Calculated properties

DFT-LDA gives Al1 Cu2 Mo1 [P4/mmm] a density of states within about 0.2 eV of the Fermi level of 0.509 states/eV per atom and a mean Fermi velocity of 3.596 10⁵ m/s.
WC predicts that Nb1 Ru4 Sc1 [F-43m] (lattice fixed to that of ScNbCo4) has a density of states within about 0.2 eV of the Fermi level of 0.932 states/eV per atom.
GGA-PBEsol predicts that B4 Sc1 V1 [P6/mmm] has a density of states within about 0.2 eV of the Fermi level of 0.196 states/eV per atom, a shear modulus (Hill average) of 247.6 GPa, a Young's modulus (Hill average) of 555.2 GPa, an elastic constant C11 of 624.2 GPa, an elastic constant C12 of 69.10 GPa and an elastic constant C13 of 97.37 GPa.
vdW-DF3-opt2 gives Hf1 Ir2 Sc2 [P-3m1] (+0.75% uniaxial deformation along [11-20]) a density of states within about 0.2 eV of the Fermi level of 0.598 states/eV per atom, an energy relative to the unstrained cell of 0.419 meV/atom and a uniaxial stress, positive in tension of 1.047 GPa.
LAK gives Sb1 Sr1 [Immm] a density of states within about 0.2 eV of the Fermi level of 0.111 states/eV per atom.
HSE12 gives Hf1 Si1 Ta1 [Fmmm] a density of states within about 0.2 eV of the Fermi level of 0.411 states/eV per atom.
optB88-vdW gives Fe1 Ru1 Y2 Zn1 [Imm2] a density of states within about 0.2 eV of the Fermi level of 0.795 states/eV per atom, a spin polarisation near the Fermi level of -18.75 % and a largest spin moment on one atom of 1.834 μB.
BEEF-vdW predicts that Ca1 Mg4 Si2 Sn2 Sr1 [Amm2] (lattice fixed to that of SrCaMg4Ga2Sn2) has a density of states within about 0.2 eV of the Fermi level of 0.401 states/eV per atom.
PBEsol+SOC predicts that Nb1 Pt2 [Immm] (lattice fixed to that of NbCo2) has a density of states within about 0.2 eV of the Fermi level of 0.461 states/eV per atom.
r2SCAN meta-GGA gives Ag2 Se1 Te2 [C2/m] (applied [100]–[010] shear of +3.6%) a density of states within about 0.2 eV of the Fermi level of 0.534 states/eV per atom, an energy relative to the unstrained cell of 0.432 meV/atom and a shear stress of 0.165 GPa.
r2SCAN meta-GGA predicts that ε-Ag3Sn ([010] axis strained by +1.5%, remaining dimensions unchanged) has a density of states within about 0.2 eV of the Fermi level of 0.253 states/eV per atom, an energy relative to the unstrained cell of 1.627 meV/atom and a uniaxial stress, positive in tension of 1.681 GPa.
GGA-PBEsol gives Mg1 Rh1 Zr2 [P4mm] (+1% uniaxial deformation along [110]) a density of states within about 0.2 eV of the Fermi level of 0.492 states/eV per atom, a mean Fermi velocity of 4.035 10⁵ m/s, an energy relative to the unstrained cell of 0.750 meV/atom and a uniaxial stress, positive in tension of 1.290 GPa.
r2SCAN+SOC gives Ni1 Ta1 [P4/nmm] ((001) biaxial strain, ε = +1.5%) a density of states within about 0.2 eV of the Fermi level of 0.521 states/eV per atom, a mean Fermi velocity of 4.453 10⁵ m/s, an energy relative to the unstrained cell of 6.266 meV/atom and a mean in-plane stress, positive in tension of 4.655 GPa.
r2SCAN meta-GGA gives Ga2 Nb1 Sb2 Zr1 [P4mm] a density of states within about 0.2 eV of the Fermi level of 0.576 states/eV per atom.
SCAN+rVV10 predicts that Ag1 Cu4 [I4/m] has a density of states within about 0.2 eV of the Fermi level of 0.282 states/eV per atom.
r2SCAN meta-GGA predicts that Au1 Ge1 Sr1 [P-6m2] has a density of states within about 0.2 eV of the Fermi level of 0.430 states/eV per atom and a mean Fermi velocity of 6.505 10⁵ m/s.